Simulation summary

With DFT (PBEsol), we obtain for the (100) surface of HfTaC2 [P4/nmm] (4.8-Å-thick slab) a surface energy γ of 3.84 J m-2. Calculations on the (010) surface of CoRhAs2 [P21/m] (5.3-Å-thick slab) with r2SCAN meta-GGA yield a surface energy γ of 1.30 J m-2. Calculations on the (110) surface of Zr2Ag3 [I4/mmm] (9.5-Å-thick slab) with r²SCAN+SOC (remark: doubtful: it includes the strain energy of another functional's geometry) yield a surface energy γ of 1.50 J m-2. Calculations on the (010) surface of CoPt3Ni3 [Imm2] (3.6-Å-thick slab) with r2SCAN meta-GGA yield a surface energy γ of 2.17 J m-2. With MACE-MPA-0 (machine-learned potential), we obtain for the (10-10) surface of Ni2Cu3Al3 [P-62m] (5.6 Å film) a surface energy γ of 1.76 J m-2. With PET-OMat-S (machine-learned potential), we obtain for the (010) surface of HfPtSi2 [Pmn21] (11.4-Å-thick slab) a surface energy γ of 1.60 J m-2. With PET-OMat-S (machine-learned potential), we obtain for the (100) surface of Pd8SbTe2 [C2/m] (21.4-Å-thick slab) a surface energy γ of 0.45 J m-2. With DFT-LDA, we obtain for the (100) surface of CaMgCu [Pbcm] (5.7 Å film) (remark: doubtful: it includes the strain energy of another functional's geometry) a surface energy γ of 0.75 J m-2. Calculations on the (11-20) surface of ScZr2Rh4Zn [R-3m] (6.7-Å-thick slab) with HSE06 hybrid DFT (remark: doubtful: it includes the strain energy of another functional's geometry) yield a surface energy γ of 1.81 J m-2. With r2SCAN meta-GGA, we obtain for the (001) surface of IrCo4 [I4/mmm] (8.5-Å-thick slab) (remark: doubtful: it includes the strain energy of another functional's geometry) a surface energy γ of 2.41 J m-2. Calculations on the (100) surface of PdNiAu6 [I4/mmm] (6.0-Å-thick slab) with HISS (remark: doubtful: it includes the strain energy of another functional's geometry) yield a surface energy γ of 0.69 J m-2. With r²SCAN+rVV10, we obtain for the (100) surface of YScAg4 [Cmmm] (7.6-Å-thick slab) a surface energy γ of 1.30 J m-2.